Calculated properties

* Rb2ThBr2I4 in C2/m, no. 12: r2SCAN meta-GGA avg. NN distance at the Rb site (11 neighbors) 4.101 Å